SnGe2Se3 (space group P3m1)
functional: r²SCAN+rVV10 and r²SCAN
longitudinal piezoelectric e constant maximised over direction: 3.77 C m⁻²
piezoelectric coefficient d33 maximized over crystal orientation: 134 pC/N
largest piezoelectric shear constant d: 253 pC/N
magnitude of the hydrostatic piezoelectric coefficient dh: 72.3 pC/N
largest longitudinal open-circuit electric field per unit uniaxial stress: 169 mV m/N
largest squared electromechanical coupling coefficient for thickness vibration: 41.4 %

barium gallium oxide (BaGa2O4) (space group #173)
functional: r2SCAN
average on-site IFC (Ba): 91 N/m
average on-site IFC (Ga): 384 N/m
average on-site IFC (O): 226 N/m